HSE06 on r²SCAN geometries gives an O atom (bonded to 2 Ga; to 3 Ga without the defect; 2.44 Å from the defect) at an O vacancy holding one H (charge -1; as H on metal; the missing O was bonded to 3 Ga and 1 Zn; nearest metals Ga at 1.5 Å, Ga at 1.8 Å, Zn at 2.2 Å, Ga at 2.4 Å and Zn at 3.4 Å) in amorphous multicomponent oxide with In, Ga and Zn cations in a mole ratio of 1:4:1 (remark: such values missed their lab check; a learned potential made the glass; it may ionize in a larger cell; metals trap two of the electrons, and in HSE06 such forms are almost never as stable as charge +1) a ¹⁷O NMR quadrupolar coupling parameter C_Q of -6.89 MHz.
LAK on r²SCAN geometries gives an O atom (bonded to 4 In; to 3 In without the defect; 3.18 Å from the defect) at an O vacancy (charge 0; the missing O was bonded to 1 In and 2 Ga; nearest metals Ga at 1.5 Å, Ga at 1.7 Å, In at 2.3 Å, In at 3.5 Å and In at 3.6 Å) in amorphous In-Ga mixed oxide with a molar In-to-Ga ratio of 1:1 (remark: such values missed their lab check; a learned potential made the glass) a ¹⁷O NMR quadrupolar coupling parameter C_Q of 3.75 MHz.
DFT (r2SCAN) predicts that an O atom (bonded to 3 Ga; 2.41 Å from the defect) at an O vacancy holding one H (charge -1; as H on metal; the missing O was bonded to 3 Ga; nearest metals Ga at 1.5 Å, Ga at 1.5 Å, Ga at 1.8 Å, Ga at 3.3 Å and Ga at 3.5 Å) in amorphous Ga-Zn mixed oxide with a molar Ga-to-Zn ratio of 5:1 (remark: such values missed their lab check; a learned potential made the glass; metals trap two of the electrons) has a ¹⁷O NMR quadrupolar coupling parameter C_Q of 6.23 MHz and an EFG asymmetry parameter η of 0.15.
LAK on r²SCAN geometries gives an O atom (bonded to 2 In and 1 Ga; 3.94 Å from the defect) at interstitial H (charge +1; as a hydroxyl; nearest metals Ga at 2.3 Å, In at 2.5 Å, Zn at 2.5 Å, In at 2.8 Å and In at 3.4 Å) in InGaZnO4 with an amorphous structure (remark: such values missed their lab check; a learned potential made the glass; includes a lasting rearrangement of the glass) a ¹⁷O NMR quadrupolar coupling parameter C_Q of 3.68 MHz.
DFT (r2SCAN) predicts that an O atom (neighbours Zn at 2.00 Å (which has 4 O), Zn at 2.01 Å (4 O), Zn at 2.05 Å (4 O), Zn at 2.06 Å (4 O); 2.86 Å from the defect) at an O vacancy (charge +2; the missing O was bonded to 1 Ga and 3 Zn; nearest metals Zn at 2.2 Å, Zn at 2.4 Å, Zn at 2.8 Å, Ga at 2.9 Å and Ga at 3.1 Å) in amorphous Ga-Zn mixed oxide with a molar Ga-to-Zn ratio of 1:5 (remark: such values missed their lab check; a learned potential made the glass; includes a lasting rearrangement of the glass) has a ¹⁷O NMR quadrupolar coupling parameter C_Q of -0.85 MHz and an EFG asymmetry parameter η of 0.70.
HSE06 on r²SCAN geometries predicts that an O atom (bonded to 4 Zn; 3.52 Å from the defect) at an O vacancy holding one H (charge +1; as H on metal; the missing O was bonded to 1 In and 2 Zn; nearest metals Zn at 1.8 Å, In at 2.0 Å, Zn at 2.6 Å, Zn at 3.4 Å and Zn at 3.4 Å) in amorphous multicomponent oxide with In, Ga and Zn cations in a mole ratio of 2:1:3 (remark: such values missed their lab check; a learned potential made the glass) has a ¹⁷O NMR quadrupolar coupling parameter C_Q of -2.92 MHz.
LAK on r²SCAN geometries predicts that an O atom (bonded to 3 Ga; to 1 In and 3 Ga without the defect; 2.48 Å from the defect) at an O vacancy holding two H (charge 0; as two H on metals; the missing O was bonded to 3 Ga; nearest metals Ga at 1.9 Å, Ga at 2.3 Å, Ga at 2.7 Å, Ga at 3.0 Å and Ga at 3.3 Å) in amorphous In-Ga mixed oxide with a molar In-to-Ga ratio of 1:2 (remark: such values missed their lab check; a learned potential made the glass; includes a lasting rearrangement of the glass) has a ¹⁷O NMR quadrupolar coupling parameter C_Q of 4.07 MHz.
HSE06 on r²SCAN geometries predicts that an O atom (bonded to 2 In and 2 Zn; 3.13 Å from the defect) at an O vacancy (charge +2; the missing O was bonded to 1 Ga and 3 Zn; nearest metals Zn at 2.2 Å, Zn at 2.3 Å, Zn at 2.3 Å, Ga at 2.7 Å and Zn at 3.2 Å) in amorphous multicomponent oxide with In, Ga and Zn cations in a mole ratio of 1:1:2 (remark: such values missed their lab check; a learned potential made the glass) has a ¹⁷O NMR quadrupolar coupling parameter C_Q of 2.21 MHz.